Simulation summary

crystal; system; functional; remark; common logarithm of the rate constant in s⁻¹ for the adsorbed reactant to cross the barrier at 100 °C; common logarithm of the rate constant in s⁻¹ for the adsorbed reactant to cross the barrier at 200 °C; common logarithm of the rate constant in s⁻¹ for the adsorbed reactant to cross the barrier at 300 °C; common logarithm of the rate constant in s⁻¹ for the adsorbed reactant to cross the barrier at 400 °C
alpha-cristobalite SiO2 (101) surface, single silanol coverage 4.9 /nm²; "reaction O-Mn(C5H5)* + H2O + H2O → O-Mn(OH)* + CpH + H2O (co-reactant's ligand exchange; following O-H* + MnCp2 → O-Mn(C5H5)* + CpH; the grafted Mn is bonded to one O and one OH of the surface), 1.63 nm² surface cell"; transition-state theory on r2SCAN+rVV10; "this method missed its lab check on barriers; a higher saddle may lie on the way; a second program differs on some of this step's energies; the products lie above the transition state; the reference surface isn't in its lowest form; the reference surface relaxed to a lower form"; -2.5; 0.7; 2.7; 4.2